First-principles data

Q: What does HSE06 give for the (010) surface of Cd2Hg3S3Se2 (Imm2) (8.5 Å film)?
A: The mean distance to the nearest neighbour is 2.516 Å, the distance between the film's outermost nuclei is 7.047 Å and the shortest distance between two atoms is 2.480 Å.

Task: estimate the LDA result for Cd substituting for Mg in MgRh2Pt (P4/mmm) (1 in 8).
Answer: density of states within about 0.4 eV of the Fermi level 0.933 states/eV per atom